First-principles data

trigonal PtPbBiO6 [P312]; SG4; density of states within about 0.2 eV of the Fermi energy 0.359 states/eV per atom; Hill-averaged shear modulus G_H 42.24 GPa; Young's modulus (Voigt–Reuss–Hill average) 108.3 GPa; elastic stiffness constant C11 193.5 GPa; elastic stiffness constant C12 95.43 GPa; elastic stiffness constant C13 54.56 GPa
orthorhombic Mg6ZnSn [Amm2]; r2SCAN+SOC; density of states within about 0.2 eV of the Fermi energy 0.347 states/eV per atom